First-principles data

| crystal | symmetry | method | remark | result |
|---|---|---|---|---|
| wurtzite cadmium(II) selenide | P63mc | PET-MAD-S 1.6 (machine-learned potential) | without LO-TO splitting | highest-frequency Γ mode without LO–TO splitting 183 cm-1 |
| Sr2BiNbO6 | P4/mmm | LAK | doubtful: it includes the strain energy of another functional's geometry | E_f -2.47 eV atom⁻¹ |